DFT results

## Ba2HfVO6 [I4/mmm]
r2SCAN+U results
pressure coefficient of the band gap dE_g/dP: -16.1 meV/GPa
computed dE_g/d ln V: 2.73 eV
computed logarithmic volume derivative of the minimum direct bandgap: 2.73 eV
d(log moment)/d(log volume): 0.63
B: 170 GPa

## C32H36FeN4 [#2]
r2SCAN+rVV10 results
pressure coefficient of the band gap dE_g/dP: -53.7 meV/GPa
computed dE_g/d ln V: 0.68 eV
computed logarithmic volume derivative of the minimum direct bandgap: 0.58 eV
B: 12.7 GPa

## yttrium fluoride (YF3) [#185]
DFT-r2SCAN results
pressure coefficient of the band gap dE_g/dP: 41.8 meV/GPa
computed dE_g/d ln V: -5.65 eV
computed logarithmic volume derivative of the minimum direct bandgap: -6.21 eV
B: 135 GPa

## YZn3N3 [#194]
DFT-r2SCAN results
pressure coefficient of the band gap dE_g/dP: 21.4 meV/GPa
computed dE_g/d ln V: -3.34 eV
computed logarithmic volume derivative of the minimum direct bandgap: -3.34 eV
B: 156 GPa

## indium(III) telluride (In2Te3) [#109]
r2SCAN+rVV10 results
pressure coefficient of the band gap dE_g/dP: -180 meV/GPa
computed dE_g/d ln V: 2.63 eV
B: 14.6 GPa

## Mg2FeRuO6 [R3]
r2SCAN+U results
pressure coefficient of the band gap dE_g/dP: -3.3 meV/GPa
computed dE_g/d ln V: 0.60 eV
computed logarithmic volume derivative of the minimum direct bandgap: 1.45 eV
d(log moment)/d(log volume): 0.28
B: 181 GPa

## BaLa2O4 [#227]
DFT-r2SCAN results
pressure coefficient of the band gap dE_g/dP: 30.7 meV/GPa
computed dE_g/d ln V: -2.86 eV
computed logarithmic volume derivative of the minimum direct bandgap: -2.86 eV
B: 92.9 GPa

## Sr2NiHfO6 [Fm-3m]
r2SCAN+U results
pressure coefficient of the band gap dE_g/dP: 26.0 meV/GPa
computed dE_g/d ln V: -4.69 eV
computed logarithmic volume derivative of the minimum direct bandgap: -4.70 eV
B: 180 GPa